Simulation summary

We ran r2SCAN+rVV10 on a Ge(100)-(2×1) slab with one H per dimer atom, after 3.1 HCl molecules per nm² are adsorbed (in-plane supercell area: 1.28 nm2) (remark: a rebuilt layer, which a real surface needn't reach; from a provisional projection) and found that its ICOHP_avg,before of retained Ge–Ge back bonds for surface Ge that ends up bonded to 1 added H is -5.18 eV and its mean ICOHP per intact Ge–Ge back bond in the modified surface, surface Ge carrying 1 added H is -5.33 eV.